Calculated properties

Calculations on Ni<sub>5</sub>Si (Pmmn, #59) (ferromagnetic order) with r2SCAN (remark: doubtful: it includes the strain energy of another functional's geometry) yield an E<sub>form</sub> of -0.24 eV atom⁻¹.